Simulation summary

Ir$_2$ZnGa [P4/mmm, #123] | SevenNet-0 (machine-learned potential) | bulk modulus B: 224 GPa